First-principles data

According to LAK, a neutral Ru interstitial in Al12 Ni1 Ru1 in Amm2 (28-atom cell) has a density of states within about 0.4 eV of the Fermi level of 0.348 states/eV per atom.
According to r²SCAN+rVV10, Cr on the Mn site in Al9 Mn3 Si1 in P63/mmc (1 in 6) has a substitution energy of 0.54 eV.
At the SevenNet-0 (machine-learned potential) level, a (10-10)-oriented surface of Al3 Co2 Hf3 Rh1 in P-62m (11.9 Å film) shows a surface energy of 1.65 J/m2.
According to PBEsol, a (100)-oriented surface of As1 Ba2 Ga1 P1 in Pmmn (8.6 Å film) has a surface energy of 0.43 J/m2.
At the N12 level, a neutral Zn vacancy in MnZnTi2O6 in R3 (40-atom cell, from the pure elements) (remark: doubtful: it includes the strain energy of another functional's geometry) shows a defect formation energy of 1.71 eV.
According to r²SCAN, the (101) surface of Hf4FeSi in P4/mcc (8.2 Å film) has a surface energy of 2.09 J/m2.
At the PBEsol level, a (001)-oriented surface of C2 O6 Rb1 Sm1 in C2/c (10.0 Å film) shows a mean distance to the nearest neighbour of 1.545 Å, a distance between the film's outermost nuclei of 8.597 Å and a shortest distance between two atoms of 1.270 Å.
According to SevenNet-0 (machine-learned potential), Ag1 Al3 Ta2 in P63/mmc has a bulk modulus of 138 GPa.
At the SCAN+rVV10 level, Si substituting for Ga in Ba2GaSn6 in Fm-3m (1 in 4) shows a density of states within about 0.4 eV of the Fermi level of 0.496 states/eV per atom.
According to MACE-MPA-0+D3(BJ) (machine-learned potential), K2 O4 Os1 Rb1 in I-4m2 has a shear modulus (Hill average) of 19.74 GPa, a Young's modulus (Hill average) of 51.39 GPa, an elastic constant C11 of 90.67 GPa, an elastic constant C12 of 40.96 GPa, an elastic constant C13 of 27.25 GPa and an elastic constant C33 of 46.07 GPa.
According to HISS, the (100) surface of Pb2Sn2S3Te in P-1 (20.7 Å film) (remark: doubtful: the cells may differ in a second way, such as a distortion that only some of them made, so their differences needn't come from the stated change) has an ionization energy of 4.74 eV.
At the r²SCAN level, the (110) surface of NbRu2Al in P4/mmm (6.5 Å film) shows a work function of 4.66 eV.
According to r²SCAN, Ag on the Pt site (next to 12 Pt) in Mo1 Pt4 in I4/mmm (2.78% Ag) has a lattice constant a of 2.755 Å, a lattice constant c of 20.14 Å, a mean distance from the doped site to its 12 nearest neighbours of 2.820 Å and a change in volume per atom of 0.294 %.
According to LDA, a neutral vacant Cs site in Cs1 Mg2 Rb1 Sb2 in P4mm (24-atom cell, from the pure elements) (remark: doubtful: it includes the strain energy of another functional's geometry) has a defect formation energy of 2.14 eV.
At the SevenNet-l3i5 (machine-learned potential) level, Ti3PtO in I4/mcm shows an energy of formation of -1.45 eV/atom.
According to LAK, Cu1 Mg2 Ni1 in Fm-3m has a density of states within about 0.4 eV of the Fermi level of 0.443 states/eV per atom.
At the HSE06 level, a (100)-oriented surface of Br1 Sb1 Sr2 in I41/amd (9.7 Å film) shows a surface energy of 0.33 J/m2.
According to r²SCAN+rVV10, P on the S site (site 2 of 2) in Ga3 S1 Se2 in P3m1 (1 in 6) has a substitution energy of 1.81 eV.
At the HSEsol level, Ge7S3SeTe3 in P1 (remark: doubtful) shows a calculated widest gap near the Fermi level of 0.336 eV and a calculated gap between filled and empty levels of 0.336 eV.
According to rVV10, a free-standing 2D crystal of Ag2 Se4 W1 in I-42m (1 layer) has an energy of formation of -0.03 eV/atom.
According to HSE06, a film, in (10-10) orientation, of ordered TaW4.5Mo0.5 (about 8 Å thick ({211} on the underlying cubic axes)) has a work function of 4.26 eV.
According to MACE-MPA-0 (machine-learned potential), a (100)-oriented surface of Ni1 Rh2 Ta1 in I4/mmm (7.7 Å film) has a surface energy of 2.34 J/m2.
At the rev-vdW-DF2 level, I on the Te site in Mo2 S7 Te1 W2 in Pm (1 in 4) (remark: doubtful: it includes the strain energy of another functional's geometry) shows a substitution energy of 0.82 eV.
According to HSEsol, a (10-10)-oriented surface of Al1 Cu1 Zr1 in P-62m (17.0 Å film) has a calculated band gap of 0.00 eV.